DFT results

hexagonal Hf2SiC (P63/mmc, No. 194) | MACE-MPA-0 (machine-learned potential) | energy of formation -0.82 eV/atom
monoclinic Cu2MgGeTeSe3 (Cm, No. 8) | PET-OMat-S+D3(BJ) (machine-learned potential) | energy of formation -0.37 eV/atom
orthorhombic ZnLiCu2La4Si4 (Imm2, No. 44) | PBEsol | energy of formation -0.59 eV/atom
monoclinic Pb3S2BrCl (Cm, No. 8) | PET-OMAD-S (machine-learned potential) | energy of formation -0.77 eV/atom
monoclinic TaNaCs2TeSe3 (Cm, No. 8) | PBEsol | energy of formation -0.97 eV/atom
cubic PbNiRuCd (F-43m, No. 216) | r2SCAN | energy of formation 0.32 eV/atom
Pd2NiSn (P4/mmm) | MS-B86bl | energy of formation -0.40 eV/atom
orthorhombic Al5AsSb4 (Imm2, No. 44) | r2SCAN | energy of formation -0.33 eV/atom
Na2CdSnSeS3 (P1) | LDA (remark: doubtful: it includes the strain energy of another functional's geometry) | energy of formation -0.80 eV/atom
tetragonal AlGa2Sc2As5 (I-4m2, No. 119) | HSE06 | energy of formation -0.68 eV/atom
monoclinic AgYCaS3 (C2/m, No. 12) | r2SCAN+D3(BJ)-ATM | energy of formation -1.91 eV/atom
SnPbSi2O8 (Cmmm) | r2SCAN | energy of formation -2.00 eV/atom